Relaxed structures from a DFT study of randomly placed Mo atoms on Ti sites in TiSi2 (Fddd); 2.9 per 100 lattice sites, or 9% of the Ti sites

They can include metastable forms, forms that only their symmetry keeps from distorting, and reference structures, such as a clean host or a free molecule. Many lattices were held, and may come from another functional. Learned potentials proposed many of the starting structures, and made any amorphous part.

A periodic cell (6 Mo, 140 Si and 64 Ti atoms), relaxed in PBEsol with the lattice free:
210
Lattice="-4.7488 -12.2415 4.2471 4.7517 4.0822 12.7494 -11.872 8.1613 4.2481" pbc="T T T"
Si -1.189 -3.383 2.139
Mo -3.565 -2.036 2.126
Si -1.18 -0.7 2.116
Si -3.555 0.701 2.114
Si -4.744 -10.898 4.233
Ti -4.737 -8.159 4.238
Si -4.753 -5.406 4.248
Ti -7.123 -4.069 4.244
Si -4.754 -2.808 4.247
Si -7.134 -1.308 4.248
Si -2.373 -1.305 4.244
Ti -4.752 0.016 4.246
Ti -0.006 -0.009 4.238
Si -7.121 1.345 4.247
Si -2.374 1.334 4.243
Si -9.497 2.745 4.248
Si -4.742 2.76 4.248
Ti -7.124 4.093 4.245
Si -2.376 -6.818 4.252
Ti -2.392 -4.078 4.258
Si -9.497 5.428 4.251
Ti -5.928 -10.206 6.358
Si -8.299 -8.855 6.37
Si -3.559 -8.872 6.375
Si -10.678 -7.461 6.369
Si -5.933 -7.464 6.365
Ti -8.311 -6.113 6.37
Ti -3.56 -6.124 6.379
Si -10.686 -4.78 6.367
Si -5.936 -4.787 6.373
Si -1.183 -4.783 6.373
Si -8.309 -3.379 6.369
Si -3.562 -3.372 6.382
Mo -10.683 -2.048 6.383
Mo -5.945 -2.034 6.368
Ti -1.2 -2.037 6.373
Si -13.067 -0.701 6.377
Si -8.309 -0.698 6.373
Si -3.571 -0.701 6.365
Si -10.691 0.702 6.374
Si -5.941 0.709 6.38
Si -1.185 0.714 6.367
Ti -13.064 2.035 6.378
Ti -8.318 2.038 6.378
Ti -3.57 2.033 6.372
Ti 1.195 2.048 6.373
Si -10.691 3.376 6.375
Si -5.937 3.39 6.37
Si -1.188 3.367 6.375
Si -8.315 4.791 6.378
Si -3.558 4.784 6.374
Ti -10.689 6.116 6.378
Ti -5.939 6.126 6.371
Si -8.301 7.43 6.374
Si -4.744 -9.502 8.49
Ti -7.114 -8.16 8.494
Ti -2.36 -8.166 8.498
Si -9.491 -6.828 8.498
Si -4.739 -6.836 8.498
Si -11.856 -5.41 8.493
Si -7.117 -5.42 8.505
Si -2.388 -5.391 8.507
Mo -14.229 -4.07 8.489
Ti -9.497 -4.074 8.49
Ti -4.749 -4.094 8.507
Ti -0.001 -4.084 8.495
Si -11.871 -2.769 8.508
Si -7.132 -2.783 8.491
Si -2.377 -2.752 8.498
Si -14.234 -1.342 8.499
Si -9.477 -1.303 8.494
Si -4.748 -1.314 8.494
Si 0 -1.337 8.491
Ti -11.867 0 8.507
Ti -7.135 -0.008 8.5
Ti -2.385 -0.014 8.486
Si -9.51 1.334 8.509
Si -4.759 1.331 8.506
Si -0.003 1.338 8.495
Si -2.373 2.739 8.499
Si 2.387 2.746 8.508
Si -11.881 2.751 8.499
Si -7.125 2.751 8.502
Ti -9.509 4.076 8.494
Ti -4.751 4.077 8.498
Ti 0.013 4.083 8.492
Si -11.887 5.417 8.506
Si -7.124 5.413 8.499
Si -2.372 5.416 8.495
Si -9.508 6.827 8.499
Si -3.562 -7.462 10.611
Ti -5.922 -6.125 10.622
Mo -1.17 -6.126 10.614
Si -8.306 -4.796 10.62
Si -3.564 -4.787 10.636
Si -10.672 -3.374 10.621
Si -5.932 -3.377 10.623
Si -1.187 -3.383 10.623
Si -15.436 -3.345 10.612
Ti -13.053 -2.029 10.628
Ti -8.319 -2.042 10.615
Ti -3.567 -2.05 10.621
Ti 1.182 -2.048 10.617
Si -10.7 -0.73 10.633
Si -5.951 -0.701 10.619
Si -1.193 -0.7 10.613
Si -13.063 0.712 10.624
Si -8.309 0.746 10.634
Si -3.563 0.704 10.619
Si 1.184 0.703 10.62
Ti -5.948 2.036 10.634
Ti -1.184 2.035 10.627
Ti -10.69 2.054 10.625
Si -8.318 3.377 10.618
Si -3.56 3.377 10.624
Si 1.198 3.377 10.621
Si -10.686 4.798 10.619
Si -5.934 4.78 10.627
Si -1.18 4.789 10.619
Ti -8.313 6.122 10.623
Ti -3.558 6.127 10.621
Si -10.694 7.461 10.619
Si -5.938 7.454 10.625
Si -8.306 8.859 10.629
Si -2.374 -6.856 12.735
Si -9.5 -5.425 12.744
Si -4.743 -5.42 12.75
Si 0.013 -5.381 12.742
Ti -11.869 -4.066 12.746
Ti -7.125 -4.076 12.744
Si -14.245 -2.756 12.744
Si -0.002 -2.751 12.746
Si -7.122 -1.339 12.736
Si -2.377 -1.334 12.74
Ti -4.758 0.001 12.743
Ti 0 -0.006 12.743
Si -11.865 1.315 12.738
Si -2.377 1.335 12.746
Si -4.741 2.749 12.748
Si -0.002 2.771 12.747
Ti 2.388 4.08 12.739
Si -9.497 5.423 12.744
Si -4.746 5.411 12.747
Si 0.011 5.413 12.738
Si -7.12 6.82 12.749
Si -2.368 6.819 12.75
Ti -9.496 8.16 12.745
Ti -4.746 8.156 12.75
Ti -2.369 -4.079 12.75
Si -9.495 -2.737 12.754
Si -4.746 -2.75 12.75
Si -11.879 -1.333 12.76
Mo -9.51 0.007 12.754
Si -7.122 1.34 12.758
Si 2.384 1.303 12.754
Si -9.5 2.741 12.75
Ti -7.129 4.073 12.753
Ti -2.362 4.074 12.75
Si -7.124 9.484 12.762
Si -1.164 -7.449 14.862
Ti -3.544 -6.113 14.864
Si -5.93 -4.782 14.872
Si -1.185 -4.775 14.868
Si -8.312 -3.374 14.875
Si -3.566 -3.366 14.872
Si 1.19 -3.364 14.866
Ti -10.685 -2.036 14.884
Ti -5.945 -2.032 14.861
Ti -1.186 -2.031 14.866
Si -13.053 -0.695 14.878
Si -8.297 -0.737 14.862
Si -3.566 -0.707 14.865
Si 1.187 -0.701 14.873
Si -10.686 0.73 14.879
Si -5.944 0.71 14.871
Si -1.198 0.709 14.865
Ti -8.312 2.042 14.88
Ti -3.557 2.042 14.878
Si -10.669 3.38 14.871
Si -5.922 3.383 14.877
Si -1.18 3.38 14.874
Si -8.303 4.801 14.876
Si -3.555 4.799 14.868
Ti -5.928 6.129 14.873
Ti -1.172 6.121 14.874
Si -8.307 7.459 14.875
Si -3.554 7.456 14.871
Si -5.928 8.87 14.875
Ti -8.3 10.213 14.887
Si -2.368 -5.406 16.993
Ti -4.743 -4.082 16.998
Si -7.115 -2.758 16.988
Si -2.371 -2.738 16.991
Si -9.49 -1.345 16.999
Si -4.748 -1.334 16.983
Ti -11.858 -0.006 16.997
Ti -7.122 0.001 16.992
Si -9.491 1.342 16.996
Si -4.736 1.311 17.002
Si -7.122 2.782 17.005
Ti -9.491 4.079 16.997
Ti -4.738 4.084 17.003
Si -7.114 5.422 16.997
Si -9.498 6.825 16.991
Ti -7.124 8.17 17.008
Si -7.127 10.902 17.007
Ti -8.302 -2.036 19.117
Si -10.689 -0.739 19.131
Si -8.297 0.731 19.114
Ti -10.667 2.047 19.115

A periodic cell (6 Mo, 140 Si and 64 Ti atoms), relaxed in PBEsol with the lattice free:
210
Lattice="-11.871 -4.0794 -0.0045 2.3816 -12.2507 8.5015 -2.3706 8.1624 12.7422" pbc="T T T"
Ti -10.682 -6.123 2.122
Si -8.315 -4.79 2.122
Si -10.689 -3.37 2.123
Si -5.926 -3.382 2.12
Si -1.17 -3.353 2.116
Ti -8.309 -2.044 2.118
Ti -3.554 -2.047 2.115
Si -5.934 -0.703 2.116
Si -1.187 -0.705 2.118
Mo -9.506 -8.169 4.25
Si -9.492 -5.419 4.249
Si 0.006 -5.427 4.246
Ti -11.87 -4.097 4.244
Ti -7.115 -4.091 4.248
Mo -2.355 -4.081 4.249
Si -9.487 -2.747 4.241
Si -4.75 -2.743 4.236
Si -0.002 -2.749 4.245
Si -11.864 -1.341 4.24
Si -7.122 -1.336 4.242
Si -2.377 -1.336 4.241
Ti -4.745 -0.008 4.244
Si -2.377 1.337 4.246
Ti -4.746 -8.157 4.259
Si -7.114 -6.827 4.267
Si -2.378 -6.837 4.256
Si -4.746 -5.417 4.262
Si -8.31 -11.545 6.368
Ti -10.689 -10.211 6.36
Ti -5.943 -10.201 6.365
Ti -1.186 -10.207 6.372
Si -8.303 -8.896 6.366
Si -3.572 -8.869 6.381
Si 1.191 -8.878 6.369
Si -5.939 -7.461 6.387
Si -1.186 -7.455 6.377
Si -10.687 -7.398 6.371
Ti -8.317 -6.126 6.378
Ti -3.551 -6.117 6.381
Si -1.179 -4.852 6.376
Si -10.675 -4.792 6.367
Si -5.927 -4.78 6.377
Si -8.297 -3.379 6.368
Si -3.559 -3.352 6.361
Ti -10.681 -2.044 6.364
Ti -5.924 -2.047 6.363
Ti -1.176 -2.033 6.363
Si -8.301 -0.704 6.367
Si -3.555 -0.699 6.372
Si -10.674 0.738 6.366
Si -5.937 0.702 6.371
Si -1.183 0.712 6.361
Ti -3.555 2.044 6.375
Si -1.196 3.346 6.372
Si -9.492 -14.991 8.498
Si -7.122 -13.583 8.5
Si -2.369 -13.591 8.494
Ti -4.747 -12.256 8.496
Ti -9.503 -12.244 8.492
Ti 0.01 -12.244 8.501
Si -7.12 -10.919 8.493
Si -2.369 -10.911 8.502
Si -9.504 -9.506 8.484
Si -4.758 -9.504 8.499
Si -0.001 -9.51 8.499
Ti -7.134 -8.159 8.497
Ti -2.373 -8.163 8.503
Si -9.485 -6.822 8.504
Si -4.75 -6.837 8.505
Si 0.001 -6.833 8.502
Si -11.867 -5.423 8.496
Si -7.113 -5.409 8.5
Si -2.383 -5.422 8.506
Ti -9.495 -4.078 8.492
Ti -4.734 -4.084 8.493
Mo 0.003 -4.081 8.495
Si -11.864 -2.73 8.489
Si -7.112 -2.743 8.492
Si -2.365 -2.739 8.488
Si -9.485 -1.339 8.484
Si -4.744 -1.326 8.49
Mo -11.863 -0.007 8.486
Ti -7.129 0.004 8.505
Ti -2.356 0.003 8.495
Si -9.481 1.315 8.505
Si -4.75 1.33 8.494
Si -7.117 2.748 8.493
Si -2.377 2.736 8.502
Ti -4.737 4.078 8.499
Si -8.302 -12.946 10.613
Si -5.934 -11.544 10.623
Si -1.187 -11.544 10.619
Ti -8.316 -10.2 10.61
Ti -3.56 -10.209 10.622
Ti 1.191 -10.209 10.624
Si -10.675 -8.893 10.615
Si -5.935 -8.868 10.615
Si -1.186 -8.874 10.628
Si -8.311 -7.461 10.626
Si -3.558 -7.461 10.627
Si 1.183 -7.458 10.627
Ti -10.683 -6.112 10.621
Ti -5.935 -6.123 10.622
Ti -1.185 -6.126 10.622
Si -8.306 -4.779 10.617
Si -3.554 -4.79 10.626
Si -10.679 -3.371 10.619
Si -5.935 -3.376 10.614
Si -1.195 -3.349 10.621
Ti -8.31 -2.03 10.613
Ti -3.553 -2.042 10.612
Si -10.661 -0.726 10.61
Si -5.92 -0.709 10.616
Si -1.18 -0.711 10.625
Si -13.064 0.728 10.604
Si -8.302 0.702 10.633
Si -3.558 0.701 10.615
Mo -10.68 2.047 10.625
Ti -5.932 2.041 10.621
Ti -1.173 2.037 10.62
Si -8.297 3.38 10.613
Si -3.552 3.372 10.624
Si -5.929 4.787 10.615
Ti -3.543 6.112 10.612
Ti -7.118 -12.264 12.748
Si -9.497 -10.915 12.737
Si -7.118 -9.504 12.74
Si -2.369 -9.511 12.75
Ti -9.497 -8.163 12.742
Ti -4.744 -8.167 12.744
Si -7.117 -6.837 12.744
Si -9.486 -5.42 12.744
Si -4.745 -5.42 12.746
Si -0.008 -5.42 12.748
Ti -11.86 -4.081 12.742
Ti -7.109 -4.086 12.743
Si -9.477 -2.756 12.736
Si -4.728 -2.774 12.745
Si 0.009 -2.746 12.748
Si -11.859 -1.335 12.742
Si -7.128 -1.311 12.744
Si -2.376 -1.339 12.742
Ti -4.746 -0.001 12.743
Si -11.874 1.302 12.743
Si -2.37 1.327 12.741
Si -4.733 2.743 12.744
Si -9.475 2.773 12.75
Ti -11.864 4.08 12.743
Ti -7.117 4.073 12.739
Ti -2.354 4.079 12.74
Si -9.494 5.412 12.74
Si -4.746 5.416 12.732
Si -2.369 6.831 12.743
Si -4.744 -10.916 12.75
Ti 0.008 -8.17 12.752
Si -2.37 -6.834 12.752
Ti -2.371 -4.082 12.75
Ti -9.493 -0.009 12.755
Si -7.118 1.329 12.75
Ti -10.67 -10.205 14.863
Ti -5.937 -10.204 14.877
Si -8.294 -8.871 14.859
Si -3.551 -8.87 14.873
Si -10.678 -7.451 14.867
Si -5.921 -7.466 14.868
Si -1.177 -7.462 14.87
Ti -8.293 -6.12 14.864
Ti -3.553 -6.119 14.876
Si -10.676 -4.795 14.861
Si -5.922 -4.78 14.87
Si -1.177 -4.789 14.872
Si -8.305 -3.384 14.857
Si -3.546 -3.38 14.874
Ti -10.674 -2.043 14.86
Mo -5.931 -2.04 14.865
Ti -1.184 -2.037 14.866
Si -13.063 -0.741 14.863
Si -8.306 -0.703 14.877
Si -3.549 -0.703 14.861
Si -10.659 0.734 14.879
Si -5.927 0.702 14.87
Si -1.175 0.706 14.862
Ti -8.301 2.029 14.884
Ti -3.556 2.034 14.87
Si -5.939 3.353 14.871
Si -9.492 -9.482 17
Ti -7.115 -8.165 16.994
Si -9.484 -6.825 16.985
Si -4.732 -6.835 16.996
Si 0.011 -6.828 16.986
Si -11.862 -5.434 16.988
Si -7.109 -5.413 16.994
Si -2.362 -5.424 17.002
Ti -9.486 -4.081 16.98
Ti -4.738 -4.08 16.997
Ti 0.021 -4.096 16.999
Si -11.859 -2.75 16.982
Si -7.122 -2.776 16.99
Si -2.364 -2.749 16.994
Si -9.484 -1.344 16.984
Si -4.736 -1.314 16.991
Ti -2.372 0.002 16.987
Si -10.674 -8.87 19.125
Si -8.299 -7.468 19.12
Ti -10.671 -6.131 19.116
Ti -5.929 -6.137 19.113
Si -8.302 -4.784 19.108
Si -3.542 -4.797 19.121
Si -5.924 -3.384 19.118
Si -1.179 -3.383 19.119

A periodic cell (6 Mo, 140 Si and 64 Ti atoms), relaxed in PBEsol with the lattice free:
210
Lattice="-11.8686 -0.0031 -4.2463 -2.3789 -12.2511 8.4984 -2.3741 8.1654 12.7458" pbc="T T T"
Ti -10.689 -2.049 -2.125
Si -8.306 -0.719 -2.124
Si -10.68 0.703 -2.123
Si -11.863 -5.395 -0.004
Ti -9.504 -4.092 -0.004
Si -11.874 -2.754 0.007
Si -7.122 -2.757 0
Si -9.496 -1.356 0.001
Si -4.749 -1.345 0.002
Ti -11.867 -0.004 0.006
Ti -7.128 0.001 -0.003
Ti -2.373 0 0
Si -9.499 1.329 0.008
Si -13.051 -7.461 2.127
Ti -10.686 -6.135 2.125
Si -13.067 -4.788 2.123
Si -8.313 -4.797 2.121
Si -10.686 -3.375 2.122
Si -5.938 -3.388 2.124
Ti -3.558 -2.05 2.128
Ti -13.062 -2.044 2.126
Ti -8.309 -2.049 2.128
Si -10.685 -0.714 2.131
Si -5.935 -0.702 2.124
Si -1.19 -0.69 2.127
Si -13.055 0.701 2.135
Si -8.312 0.705 2.132
Si -3.561 0.701 2.124
Ti -10.681 2.041 2.134
Ti -5.937 2.049 2.113
Si -13.049 3.376 2.132
Si -11.879 -6.834 4.247
Ti -11.872 -4.095 4.246
Ti -2.375 -4.088 4.246
Si -11.872 -1.344 4.248
Ti -4.751 0.006 4.249
Si -7.123 1.338 4.246
Si -4.746 2.749 4.248
Ti -11.862 4.078 4.245
Si -11.871 -9.51 4.253
Mo -9.5 -8.174 4.251
Si -7.121 -6.826 4.259
Si -9.497 -5.425 4.25
Si -4.75 -5.413 4.253
Ti -7.128 -4.087 4.254
Si -9.501 -2.748 4.252
Si -4.756 -2.744 4.251
Si -7.128 -1.337 4.253
Si -2.379 -1.334 4.251
Ti -9.501 -0.007 4.257
Si -11.877 1.325 4.264
Si -2.373 1.332 4.251
Si -9.502 2.743 4.255
Si -8.311 -11.548 6.373
Ti -10.689 -10.223 6.374
Ti -5.945 -10.2 6.369
Si -13.065 -8.905 6.381
Si -8.309 -8.907 6.367
Si -3.574 -8.876 6.381
Si -5.95 -7.458 6.377
Si -10.687 -7.404 6.372
Ti -13.058 -6.136 6.366
Ti -8.322 -6.139 6.383
Ti -3.57 -6.117 6.375
Si -10.686 -4.801 6.377
Si -5.937 -4.783 6.378
Si -13.063 -3.383 6.369
Si -8.314 -3.379 6.381
Si -3.567 -3.366 6.372
Ti -10.693 -2.057 6.378
Ti -5.938 -2.04 6.376
Si -13.061 -0.713 6.374
Si -8.315 -0.708 6.378
Si -3.561 -0.698 6.369
Si -10.691 0.697 6.384
Si -5.941 0.708 6.371
Ti -13.07 2.037 6.389
Ti -8.311 2.038 6.374
Ti -3.557 2.046 6.375
Si -10.686 3.374 6.374
Si -5.933 3.377 6.368
Si -13.046 4.787 6.369
Si -8.3 4.788 6.372
Si -7.125 -10.926 8.492
Si -2.376 -10.915 8.504
Si -14.252 -9.515 8.512
Si -9.505 -9.514 8.49
Si -4.76 -9.503 8.499
Mo -11.869 -8.176 8.495
Ti -7.132 -8.164 8.495
Ti -2.377 -8.158 8.501
Si -4.743 -6.861 8.501
Si -14.251 -6.824 8.493
Si -9.49 -6.831 8.504
Si -11.879 -5.428 8.495
Si -7.133 -5.388 8.504
Si -2.387 -5.419 8.492
Ti -14.261 -4.083 8.494
Ti -9.499 -4.097 8.507
Ti -4.753 -4.088 8.495
Si -11.873 -2.751 8.507
Si -7.13 -2.757 8.494
Si -2.375 -2.753 8.493
Si -14.247 -1.353 8.487
Si -9.504 -1.348 8.507
Si -4.739 -1.334 8.489
Ti -11.887 -0.007 8.511
Ti -7.124 -0.002 8.499
Ti -2.379 -0.007 8.501
Si -14.235 1.308 8.513
Si -9.503 1.332 8.499
Si -4.759 1.337 8.491
Si -11.869 2.741 8.499
Si -7.126 2.749 8.498
Si -2.37 2.751 8.501
Ti -14.247 4.077 8.496
Ti -9.497 4.082 8.497
Ti -4.747 4.095 8.491
Si -11.866 5.419 8.495
Si -7.122 5.425 8.491
Si -2.361 5.417 8.498
Si -14.242 6.832 8.497
Si -9.488 6.82 8.498
Ti -3.562 -10.199 10.629
Si -10.682 -8.905 10.623
Si -5.938 -8.86 10.622
Si -8.32 -7.466 10.617
Si -3.554 -7.465 10.625
Si -13.066 -7.433 10.619
Ti -10.684 -6.123 10.622
Mo -5.939 -6.121 10.624
Si -13.054 -4.791 10.624
Si -8.321 -4.783 10.63
Si -3.555 -4.79 10.611
Si -10.688 -3.37 10.623
Si -5.941 -3.38 10.614
Ti -13.077 -2.037 10.626
Ti -8.298 -2.047 10.635
Ti -3.577 -2.044 10.62
Si -10.679 -0.709 10.626
Si -5.947 -0.735 10.617
Si -13.054 0.698 10.637
Si -8.313 0.704 10.623
Si -3.553 0.739 10.618
Ti -10.69 2.032 10.629
Ti -5.932 2.03 10.624
Si -13.051 3.378 10.617
Si -8.31 3.376 10.62
Si -3.559 3.38 10.613
Si -10.68 4.787 10.624
Si -5.938 4.794 10.62
Ti -8.306 6.122 10.622
Ti -3.554 6.119 10.62
Si -5.932 7.461 10.619
Ti -9.494 -8.159 12.737
Ti -4.747 -8.16 12.747
Si -7.133 -6.865 12.744
Si -11.865 -6.836 12.745
Si -14.244 -5.423 12.748
Si -4.744 -5.389 12.741
Ti -11.863 -4.088 12.746
Ti -7.111 -4.082 12.749
Si -9.493 -2.754 12.744
Si -11.865 -1.349 12.747
Ti -14.257 -0.005 12.747
Mo -4.753 -0.005 12.728
Si -7.131 1.336 12.739
Ti -7.112 4.066 12.747
Si -4.746 5.418 12.741
Si -9.492 -5.425 12.75
Si -14.244 -2.761 12.758
Si -4.748 -2.776 12.758
Si -7.134 -1.315 12.758
Ti -9.488 -0.014 12.756
Si -11.879 1.33 12.754
Si -9.499 2.741 12.753
Si -4.756 2.762 12.752
Si -5.927 -7.468 14.87
Ti -13.054 -6.124 14.869
Ti -8.299 -6.116 14.869
Ti -3.561 -6.125 14.865
Si -15.428 -4.789 14.879
Si -10.682 -4.796 14.873
Si -5.939 -4.782 14.879
Si -13.049 -3.378 14.87
Si -8.318 -3.381 14.867
Si -3.558 -3.384 14.878
Ti -15.427 -2.047 14.879
Ti -10.677 -2.041 14.867
Mo -5.936 -2.047 14.88
Si -13.064 -0.743 14.873
Si -8.319 -0.7 14.882
Si -3.561 -0.724 14.863
Si -10.675 0.734 14.878
Si -5.943 0.719 14.863
Ti -8.301 2.022 14.878
Mo -3.57 2.042 14.877
Si -5.944 3.379 14.877
Si -3.563 4.78 14.867
Si -7.121 -5.417 17.004
Ti -14.236 -4.081 16.999
Ti -9.492 -4.077 16.989
Ti -4.751 -4.077 16.999
Si -7.132 -2.779 17
Si -11.864 -2.748 16.99
Si -9.488 -1.343 16.992
Si -4.741 -1.302 17.002
Ti -7.118 0 16.995
Si -4.764 1.297 16.998
Si -5.931 -3.377 19.124
